DFT results

| compound | space group | theory | result |
|---|---|---|---|
| Sr$_{2}$P$_{2}$Se$_{6}$ | P2$_{1}$/c | r2SCAN+rVV10 | stiffness coefficient c$_{44}$ 25.0 GPa; stiffness coefficient c$_{55}$ 22.2 GPa; stiffness coefficient c$_{66}$ 16.4 GPa; stiffness coefficient c$_{15}$ -3.3 GPa; stiffness coefficient c$_{25}$ 0.5 GPa; stiffness coefficient c$_{35}$ 1.7 GPa |
| C$_{16}$H$_{21}$AlClN | P-1 | r2SCAN+rVV10 | 2p orbital population per N atom (occupied states) 3.7; occupied N 2p band center relative to the valence band maximum -5.41 eV; 1s orbital population per H atom (occupied states) 0.7; occupied H 1s band center relative to the valence band maximum -5.28 eV; 3p orbital population per Al atom (occupied states) 1.1; occupied Al 3p band center relative to the valence band maximum -3.21 eV |